DFT (r2SCAN) predicts that NaAsNBr [R3m] (lattice fixed to that of NaAsNCl) has a ⟨d$_{NN}$⟩ of 2.369 Å and a ⟨d$_{NN}$⟩ (Br site, 6-fold coordination) of 2.840 Å.
DFT (PBEsol) predicts that SnGe3Se4 [Cm] (+6.75% shear strain between [001] and [010]) has a ⟨d$_{NN}$⟩ of 2.664 Å, a min. Se–1NN distance of 2.624 Å and a distance from Se to its farthest first-shell neighbor of 3.269 Å.
DFT (PBEsol) predicts that Na$_{3}$Sb [Pmm2] (lattice fixed to that of Ag$_{3}$Sb) has a ⟨d$_{NN}$⟩ of 2.911 Å and a ⟨d$_{NN}$⟩ (Na site, 12-fold coordination) of 2.993 Å.
DFT (PBE) gives a 2D form of WSSe (biaxial strain ε$_{∥}$ = -1%) a ⟨d$_{NN}$⟩ of 2.459 Å, a height difference Δz between the highest and lowest atoms of 3.276 Å, a min. W–1NN distance of 2.420 Å and a distance from W to its farthest first-shell neighbor of 2.536 Å.
DFT (PBEsol) gives a 2D form of MoS$_{2}$ (biaxial strain ε$_{∥}$ = +2.4%) a ⟨d$_{NN}$⟩ of 2.408 Å, a height difference Δz between the highest and lowest atoms of 3.067 Å, a min. S–1NN distance of 2.408 Å and a distance from S to its farthest first-shell neighbor of 2.408 Å.
DFT (PBEsol) predicts that a 2D form of CoBr$_{2}$ (biaxial strain ε$_{∥}$ = -1.5%) has a ⟨d$_{NN}$⟩ of 2.516 Å, a height difference Δz between the highest and lowest atoms of 2.894 Å, a min. Br–1NN distance of 2.516 Å and a distance from Br to its farthest first-shell neighbor of 2.516 Å.
DFT (PBE) predicts that Ba$_{4}$PbSn$_{5}$O$_{15}$ [P4/mmm] (lattice fixed to that of Ba$_{4}$PbTi$_{5}$O$_{15}$) has a ⟨d$_{NN}$⟩ of 2.166 Å and a ⟨d$_{NN}$⟩ (Sn site, 6-fold coordination) of 2.003 Å.
DFT (PBE) predicts that Au3Cd [P63/mmc] (remark: doubtful) has a ⟨d$_{NN}$⟩ of 2.956 Å.
DFT (r2SCAN) predicts that 10H-ZnS [P6$_{3}$mc] (+1.6% biaxial strain in (0001), no Poisson relaxation) has a ⟨d$_{NN}$⟩ of 2.350 Å, a min. S–1NN distance of 2.348 Å and a distance from S to its farthest first-shell neighbor of 2.362 Å.
DFT (PBEsol) predicts that GaAlP$_{2}$ [P3m1] (-3% uniaxial deformation along [11$\bar{2}$0], cell otherwise fixed) has a ⟨d$_{NN}$⟩ of 2.330 Å, a min. Ga–1NN distance of 2.329 Å and a distance from Ga to its farthest first-shell neighbor of 2.348 Å.
DFT (PBE) gives ZnSn2GeO4 [Cm] (+2.4% biaxial strain in the (100) plane, other dimensions held) a ⟨d$_{NN}$⟩ of 2.063 Å, a min. Zn–1NN distance of 2.074 Å and a distance from Zn to its farthest first-shell neighbor of 2.074 Å.
DFT (PBEsol) gives hcp Ag [P63/mmc] (+3% biaxial strain in the (0001) plane, other dimensions held) a ⟨d$_{NN}$⟩ of 2.896 Å, a min. Ag–1NN distance of 2.896 Å and a distance from Ag to its farthest first-shell neighbor of 2.957 Å.
DFT (PBEsol) predicts that Cu3Ni3In2Sb2 [Pmm2] (-3.6% biaxial strain in the (001) plane, other dimensions held) has a ⟨d$_{NN}$⟩ of 2.430 Å, a min. In–1NN distance of 2.515 Å and a distance from In to its farthest first-shell neighbor of 2.803 Å.
DFT (PBEsol) gives Nb$_{8}$Ni$_{2}$SnSi [P422] (+2.25% biaxial strain in (110), no Poisson relaxation) a ⟨d$_{NN}$⟩ of 2.586 Å, a min. Sn–1NN distance of 2.582 Å and a distance from Sn to its farthest first-shell neighbor of 2.858 Å.
PBE+D3(BJ) gives Zn$_{3}$Bi$_{2}$S$_{2}$Cl$_{8}$ [C2/m] (-1.5% biaxial strain in (001), no Poisson relaxation) a ⟨d$_{NN}$⟩ of 2.539 Å, a min. Bi–1NN distance of 2.664 Å and a distance from Bi to its farthest first-shell neighbor of 3.030 Å.
DFT (r2SCAN) gives Na$_{2}$ZnSiO$_{4}$ [Pc] (+2.4% biaxial strain in (001), no Poisson relaxation) a ⟨d$_{NN}$⟩ of 1.853 Å, a min. Si–1NN distance of 1.645 Å and a distance from Si to its farthest first-shell neighbor of 1.653 Å.
DFT (PBE) predicts that TaC [P$\bar{6}$m2] (lattice fixed to that of MoC) has a ⟨d$_{NN}$⟩ of 2.196 Å and a ⟨d$_{NN}$⟩ (Ta site, 6-fold coordination) of 2.196 Å.
DFT (r2SCAN) gives Sn4SiGe5 [Imm2] (+3% uniaxial strain along [010], other dimensions held) a ⟨d$_{NN}$⟩ of 2.593 Å, a min. Sn–1NN distance of 2.615 Å and a distance from Sn to its farthest first-shell neighbor of 2.798 Å.
rev-vdW-DF2 predicts that Mo$_{2}$S$_{3}$Se [P3m1] (lattice fixed to that of Nb$_{2}$S$_{3}$Se) has a ⟨d$_{NN}$⟩ of 2.471 Å and a ⟨d$_{NN}$⟩ (Mo site, 6-fold coordination) of 2.480 Å.
DFT (PBE) gives W$_{2}$CrN$_{3}$ [P$\bar{6}$m2] (lattice fixed to that of W$_{2}$MoN$_{3}$) a ⟨d$_{NN}$⟩ of 2.166 Å and a ⟨d$_{NN}$⟩ (Cr site, 6-fold coordination) of 2.257 Å.
DFT (PBEsol) gives W$_{3}$CrO$_{12}$ [Pmm2] (lattice fixed to that of W$_{3}$MoO$_{12}$) (remark: doubtful) a ⟨d$_{NN}$⟩ of 1.790 Å and a ⟨d$_{NN}$⟩ (Cr site, 5-fold coordination) of 1.770 Å.
DFT (PBE) predicts that LiScF$_{4}$ [R$\bar{3}$m] (shear strain of +4.5% between the [0001] and [1$\bar{1}$00] directions) has a ⟨d$_{NN}$⟩ of 2.110 Å, a min. F–1NN distance of 1.990 Å and a distance from F to its farthest first-shell neighbor of 2.619 Å.
DFT (PBEsol) predicts that CrTiCO [Cm] (lattice fixed to that of CrTiCN) has a ⟨d$_{NN}$⟩ of 2.007 Å and a ⟨d$_{NN}$⟩ (O site, 6-fold coordination) of 2.163 Å.
DFT (PBE) gives Na$_{2}$CdGe [F$\bar{4}$3m] (lattice fixed to that of Na$_{2}$CdPb) a ⟨d$_{NN}$⟩ of 3.250 Å and a ⟨d$_{NN}$⟩ (Ge site, 8-fold coordination) of 3.250 Å.
DFT (r2SCAN) gives a sheet of WSeTe (-1.2% biaxial strain in its plane) a ⟨d$_{NN}$⟩ of 2.589 Å, a height difference Δz between the highest and lowest atoms of 3.781 Å, a min. W–1NN distance of 2.524 Å and a distance from W to its farthest first-shell neighbor of 2.719 Å.
DFT (PBEsol) predicts that Ti$_{2}$WMoSi$_{4}$ [Pmm2] (+3% biaxial strain in (001), no Poisson relaxation) has a ⟨d$_{NN}$⟩ of 2.647 Å, a min. W–1NN distance of 2.627 Å and a distance from W to its farthest first-shell neighbor of 3.141 Å.
DFT (PBE) predicts that SrPbCd$_{4}$O$_{6}$ [Cmmm] (lattice fixed to that of SrPbMn$_{4}$O$_{6}$) has a ⟨d$_{NN}$⟩ of 2.120 Å and a ⟨d$_{NN}$⟩ (Cd site, 4-fold coordination) of 2.101 Å.
DFT (PBE) predicts that MgSnO$_{2}$ [R3m] (lattice fixed to that of MgZnO$_{2}$) has a ⟨d$_{NN}$⟩ of 1.976 Å and a ⟨d$_{NN}$⟩ (Sn site, 4-fold coordination) of 2.180 Å.
DFT (PBEsol) predicts that PtPd$_{2}$NiSi$_{4}$ [Pm] (+2% biaxial strain in (010), no Poisson relaxation) has a ⟨d$_{NN}$⟩ of 2.400 Å, a min. Ni–1NN distance of 2.369 Å and a distance from Ni to its farthest first-shell neighbor of 2.879 Å.
DFT (PBE) predicts that In$_{3}$Ga$_{3}$WO$_{12}$ [R3] (+2% biaxial strain in (0001), no Poisson relaxation) has a ⟨d$_{NN}$⟩ of 1.983 Å, a min. In–1NN distance of 2.126 Å and a distance from In to its farthest first-shell neighbor of 2.558 Å.
DFT (PBEsol) predicts that Mg$_{2}$ZnO$_{3}$ [P$\bar{3}$m1] (-3% uniaxial deformation along [0001], cell otherwise fixed) has a ⟨d$_{NN}$⟩ of 2.086 Å, a min. O–1NN distance of 2.076 Å and a distance from O to its farthest first-shell neighbor of 2.116 Å.
DFT (PBE) predicts that KVO$_{2}$S [P4mm] (lattice fixed to that of KNbO$_{2}$S) has a ⟨d$_{NN}$⟩ of 2.152 Å and a ⟨d$_{NN}$⟩ (V site, 5-fold coordination) of 1.988 Å.